First-principles data

When GaAlS3 in Cc, #9 is calculated with r²SCAN, the strongest infrared line is 385 cm-1, the strongest infrared line's intensity is 338 km/mol, the total infrared intensity is 2028 km/mol and the highest polar longitudinal frequency is 535 cm-1.
When Cs2GeSe4 in C2/m, #12 is calculated with r2SCAN+rVV10 and r2SCAN, the strongest infrared line is 330 cm-1, the strongest infrared line's intensity is 177 km/mol, the total infrared intensity is 555 km/mol and the highest polar longitudinal frequency is 343 cm-1.
When VP2S6 in P1, #1 is calculated with r2SCAN+rVV10 and HSE06, the strongest infrared line is 583 cm-1, the strongest infrared line's intensity is 1161 km/mol, the total infrared intensity is 5824 km/mol and the highest polar longitudinal frequency is 620 cm-1.
When Lu2CuB4O10 in P21/c is calculated with r2SCAN and HSE06, the strongest infrared line is 1122 cm-1, the strongest infrared line's intensity is 3733 km/mol, the total infrared intensity is 15384 km/mol and the highest polar longitudinal frequency is 1303 cm-1.
When Gd3MnGaS7 in P63, #173 is calculated with r2SCAN and HSE06, the strongest infrared line is 204 cm-1, the strongest infrared line's intensity is 1062 km/mol, the total infrared intensity is 5590 km/mol and the highest polar longitudinal frequency is 397 cm-1.
When Sr2ScGaO5 in Ima2, #46 is calculated with r²SCAN, the strongest infrared line is 308 cm-1, the strongest infrared line's intensity is 942 km/mol, the total infrared intensity is 7178 km/mol and the highest polar longitudinal frequency is 735 cm-1.
When CaO in Pm-3m is calculated with r²SCAN, the strongest infrared line is 153 cm-1, the strongest infrared line's intensity is 1612 km/mol, the total infrared intensity is 1612 km/mol and the highest polar longitudinal frequency is 540 cm-1. When CaO (NaCl type, Fm-3m) is measured, the zone-centre LO phonon is 587 cm⁻¹ (infrared reflection analysis).
We ran r²SCAN on chalcopyrite BeSiN2 in I-42d, #122 and found that its strongest infrared line is 769 cm-1, its strongest infrared line's intensity is 1235 km/mol, its total infrared intensity is 4477 km/mol and its highest polar longitudinal frequency is 1101 cm-1.
We ran r2SCAN+U and HSE06 on Cr2ReO6 in P42/mnm, #136 and found that its strongest infrared line is 600 cm-1, its strongest infrared line's intensity is 3973 km/mol, its total infrared intensity is 11036 km/mol and its highest polar longitudinal frequency is 791 cm-1.
We ran r2SCAN+rVV10 and r2SCAN on SrCaZnSbAs in Cmc21, #36 and found that its strongest infrared line is 178 cm-1, its strongest infrared line's intensity is 401 km/mol, its total infrared intensity is 1269 km/mol and its highest polar longitudinal frequency is 236 cm-1.
When SeS2 in C2, #5 is calculated with r2SCAN+rVV10 and r2SCAN, the strongest infrared line is 207 cm-1, the strongest infrared line's intensity is 21.3 km/mol, the total infrared intensity is 48.2 km/mol and the highest polar longitudinal frequency is 438 cm-1.
When Mg5Te4S in I-4m2, #119 is calculated with r2SCAN+rVV10 and r2SCAN, the strongest infrared line is 253 cm-1, the strongest infrared line's intensity is 932 km/mol, the total infrared intensity is 3005 km/mol and the highest polar longitudinal frequency is 336 cm-1.
We ran r2SCAN+U and HSE06 on MgNiGe2O6 in C2/c, #15 and found that its strongest infrared line is 740 cm-1, its strongest infrared line's intensity is 939 km/mol, its total infrared intensity is 5686 km/mol and its highest polar longitudinal frequency is 890 cm-1.
When Sc2Se3 in Fddd is calculated with r²SCAN, the strongest infrared line is 187 cm-1, the strongest infrared line's intensity is 813 km/mol, the total infrared intensity is 3069 km/mol and the highest polar longitudinal frequency is 306 cm-1.
When K3TaS4 in Pnma is calculated with r2SCAN+rVV10 and r2SCAN, the strongest infrared line is 418 cm-1, the strongest infrared line's intensity is 404 km/mol, the total infrared intensity is 1597 km/mol and the highest polar longitudinal frequency is 455 cm-1.
When Co4Ta2O9 in P-3c1, #165 is calculated with r2SCAN+U and HSE06, the strongest infrared line is 586 cm-1, the strongest infrared line's intensity is 2670 km/mol, the total infrared intensity is 13216 km/mol and the highest polar longitudinal frequency is 783 cm-1.
When KHSeO3 in P-1, #2 is calculated with r²SCAN, the strongest infrared line is 3119 cm-1, the strongest infrared line's intensity is 2074 km/mol, the total infrared intensity is 3874 km/mol and the highest polar longitudinal frequency is 3192 cm-1.
When Ba2CuO3 in Immm, #71 is calculated with PBEsol+U, the strongest infrared line is 284 cm-1, the strongest infrared line's intensity is 1042 km/mol, the total infrared intensity is 3688 km/mol and the highest polar longitudinal frequency is 521 cm-1.
We ran r²SCAN on ZnGeAsP in I212121, #24 and found that its strongest infrared line is 351 cm-1, its strongest infrared line's intensity is 180 km/mol, its total infrared intensity is 775 km/mol and its highest polar longitudinal frequency is 370 cm-1.
We ran r2SCAN and HSE06 on Sr6CuRu2O12 in C2/m and found that its strongest infrared line is 628 cm-1, its strongest infrared line's intensity is 4060 km/mol, its total infrared intensity is 21173 km/mol and its highest polar longitudinal frequency is 778 cm-1.
We ran r²SCAN on Ba2PtF6 in Cmce, #64 and found that its strongest infrared line is 266 cm-1, its strongest infrared line's intensity is 316 km/mol, its total infrared intensity is 1842 km/mol and its highest polar longitudinal frequency is 564 cm-1.
When Th2O(PO4)2 in Cmce, #64 is calculated with r²SCAN, the strongest infrared line is 918 cm-1, the strongest infrared line's intensity is 2562 km/mol, the total infrared intensity is 14398 km/mol and the highest polar longitudinal frequency is 1223 cm-1.
When Pr2CuO4 in Cmce, #64 is calculated with r2SCAN and HSE06, the strongest infrared line is 247 cm-1, the strongest infrared line's intensity is 1728 km/mol, the total infrared intensity is 5467 km/mol and the highest polar longitudinal frequency is 731 cm-1.
We ran r²SCAN on TlCuZrS3 in Cmcm, #63 and found that its strongest infrared line is 146 cm-1, its strongest infrared line's intensity is 1485 km/mol, its total infrared intensity is 3890 km/mol and its highest polar longitudinal frequency is 331 cm-1.
We ran r²SCAN on MoSBr in F-43m, #216 and found that its strongest infrared line is 161 cm-1, its strongest infrared line's intensity is 46.4 km/mol, its total infrared intensity is 83.9 km/mol and its highest polar longitudinal frequency is 467 cm-1.
When Ca4Bi2Te in I-42d, #122 is calculated with r2SCAN+rVV10 and r2SCAN, the strongest infrared line is 142 cm-1, the strongest infrared line's intensity is 877 km/mol, the total infrared intensity is 1977 km/mol and the highest polar longitudinal frequency is 200 cm-1.
We ran r2SCAN+rVV10 and r2SCAN on In2Te3 in Imm2 and found that its strongest infrared line is 138 cm-1, its strongest infrared line's intensity is 235 km/mol, its total infrared intensity is 694 km/mol and its highest polar longitudinal frequency is 197 cm-1.
We ran r²SCAN on Ta2Rh2GaSb in I-42d, #122 and found that its strongest infrared line is 227 cm-1, its strongest infrared line's intensity is 800 km/mol, its total infrared intensity is 2435 km/mol and its highest polar longitudinal frequency is 268 cm-1.
We ran r²SCAN on SrGa2(P2O7)2 in P-1 and found that its strongest infrared line is 1008 cm-1, its strongest infrared line's intensity is 2444 km/mol, its total infrared intensity is 15314 km/mol and its highest polar longitudinal frequency is 1281 cm-1.
When CdZn4Te4Se in Imm2, #44 is calculated with r2SCAN+rVV10 and r2SCAN, the strongest infrared line is 176 cm-1, the strongest infrared line's intensity is 238 km/mol, the total infrared intensity is 1438 km/mol and the highest polar longitudinal frequency is 226 cm-1.
We ran r²SCAN on BeS in P63mc and found that its strongest infrared line is 564 cm-1, its strongest infrared line's intensity is 762 km/mol, its total infrared intensity is 1153 km/mol and its highest polar longitudinal frequency is 674 cm-1.
We ran r²SCAN on Pb3ZrTi2O9 in Cm, #8 and found that its strongest infrared line is 208 cm-1, its strongest infrared line's intensity is 3430 km/mol, its total infrared intensity is 22590 km/mol and its highest polar longitudinal frequency is 821 cm-1.